gas-phase dissociative electron attachment e⁻ + PtMe2 → PtMe⁻ + CH3 by PBE0-D3(BJ)//ωB97X-D3(BJ) (remark: not checked against measurements) → thermochemical threshold at 0 K 1.28 eV